Calculated properties

| crystal | case | method | remark | result |
|---|---|---|---|---|
| O vacancy with 2 neighboring O replaced by 2 N, near the a-HfO2/a-InGa3Zn2O8 interface | 0.2 Å deep in a-HfO2, measured from interface 1 | TASK | one site in one model; a metastable level in HSE06; the same calculation in HSE06 missed its lab check | (+1/0) charge transition level above the VBM of amorphous InGa3Zn2O8 1.02 eV |
| V_O defect in the interface region of a-Al2O3 on a-InGa3Zn2O8 | 1.6 Å from interface 2 in a-InGa3Zn2O8, coordinated by 1 Ga and 2 Zn | HISS | one site in one model; one charge is only metastable; includes a wider rearrangement of the stack; a lower structure may be missing; the same calculation in HSE06 missed its lab check | (+2/+1) charge transition level above the VBM of amorphous InGa3Zn2O8 5.52 eV |